Simulation summary

| Crystal | System | Theory | Result |
|---|---|---|---|
| S-for-Si substitution at the (011) twin boundary of MnP-structure NiSi | 1.51 at/nm² of solute | DFT (r2SCAN) | minimum S-Ni distance 2.21 Å; minimum S-Si distance 2.63 Å; Bader charge on the sulfur solute -0.66 e; additional expansion perpendicular to the boundary plane vs. the clean boundary 0.05 Å |
| S on the Ni site at the Σ3 (112)[1$\bar{1}$0] symmetric tilt grain boundary of CsCl-type NiAl | 2.49 at/nm² of solute | DFT (r2SCAN) | minimum S-Ni distance 2.12 Å; minimum S-Al distance 2.29 Å; Bader charge on the sulfur solute -1.59 e; additional expansion perpendicular to the boundary plane vs. the clean boundary 0.17 Å |